Simulation summary

With DFT-r2SCAN, we obtain for RuCuAl₂ (space group No. 67) an electronic density of states at the Fermi level N(E_F) of 0.50 per eV per atom.

Calculations on TiMn₆Si₆ (space group No. 191) with DFT-r2SCAN yield an electronic density of states at the Fermi level N(E_F) of 0.30 per eV per atom.

With DFT-r2SCAN, we obtain for TiZn₄ (space group No. 74) an electronic density of states at the Fermi level N(E_F) of 0.53 per eV per atom.

With DFT-r2SCAN, we obtain for Y2Pd2In3 (space group C2/m) an electronic density of states at the Fermi level N(E_F) of 0.59 per eV per atom.

Calculations on La₄GaSiN (space group No. 63) with DFT-r2SCAN yield an electronic density of states at the Fermi level N(E_F) of 0.49 per eV per atom.

Calculations on Ba4AlSb4 (space group P42/nmc) with r2SCAN+rVV10 yield an electronic density of states at the Fermi level N(E_F) of 0.68 per eV per atom.

With DFT-r2SCAN, we obtain for VMo₂Al (space group No. 40) an electronic density of states at the Fermi level N(E_F) of 0.59 per eV per atom.

With DFT-r2SCAN, we obtain for TiCu₅Ga₂ (space group No. 123) an electronic density of states at the Fermi level N(E_F) of 0.38 per eV per atom.

Calculations on YbNiIn4 (space group Cmcm) with DFT-r2SCAN yield an electronic density of states at the Fermi level N(E_F) of 0.46 per eV per atom.

With DFT-r2SCAN, we obtain for ZnIn₅Ga₄ (space group No. 12) an electronic density of states at the Fermi level N(E_F) of 0.38 per eV per atom.

With DFT-r2SCAN, we obtain for Mo₅B₂As (space group No. 140) an electronic density of states at the Fermi level N(E_F) of 0.63 per eV per atom.

Calculations on Sc₈As₃PS₄ (space group No. 166) with DFT-r2SCAN yield an electronic density of states at the Fermi level N(E_F) of 0.36 per eV per atom.

Calculations on Mg₄Pd₅Ag (space group No. 123) with DFT-r2SCAN yield an electronic density of states at the Fermi level N(E_F) of 0.29 per eV per atom.

Calculations on MgZrRhZn (space group No. 216) with DFT-r2SCAN yield an electronic density of states at the Fermi level N(E_F) of 0.62 per eV per atom.

With r2SCAN+rVV10, we obtain for BiSb₇ (space group No. 6) an electronic density of states at the Fermi level N(E_F) of 0.063 per eV per atom.

Calculations on Lu₂Fe₃Si₅ (space group No. 128) with DFT-r2SCAN yield an electronic density of states at the Fermi level N(E_F) of 0.32 per eV per atom.

Calculations on Ba3CaIr2O9 (space group P-3m1) with DFT-r2SCAN yield an electronic density of states at the Fermi level N(E_F) of 0.16 per eV per atom.

With DFT-r2SCAN, we obtain for Ti₂WGe₂ (space group No. 127) an electronic density of states at the Fermi level N(E_F) of 0.31 per eV per atom.

With DFT-r2SCAN, we obtain for SrMg₃ (space group No. 225) an electronic density of states at the Fermi level N(E_F) of 0.54 per eV per atom.

Calculations on MgCo4Ga5 (space group P4/mmm) with DFT-r2SCAN yield an electronic density of states at the Fermi level N(E_F) of 0.38 per eV per atom.

Calculations on CoRhGa₂ (space group No. 225) with DFT-r2SCAN yield an electronic density of states at the Fermi level N(E_F) of 0.25 per eV per atom.

With DFT-r2SCAN, we obtain for HfNbFe₂ (space group No. 225) an electronic density of states at the Fermi level N(E_F) of 0.65 per eV per atom.

Calculations on Ta₂PdAl₃ (space group No. 194) with DFT-r2SCAN yield an electronic density of states at the Fermi level N(E_F) of 0.29 per eV per atom.

Calculations on La2Cu6P5 (space group I4/mmm) with DFT-r2SCAN yield an electronic density of states at the Fermi level N(E_F) of 0.36 per eV per atom.